| Formula | Symmetry | System | Functional | Remark | Electron effective mass m* [m_0] |
|---|---|---|---|---|---|
| Zn4Te3Se | Amm2 | - | DFT (LDA) | - | 0.10 |
| WMoS$_{4}$ | Cm, #8 | - | DFT (LDA) | doubtful | 0.64 |
| LiGaSe$_{2}$ | I$\bar{4}$2d, #122 | - | MS2 | - | 0.28 |
| WSSe | P3m1, #156 | two-dimensional (2D) nanosheet, 2 layers | DFT-PBE | doubtful | 0.60 |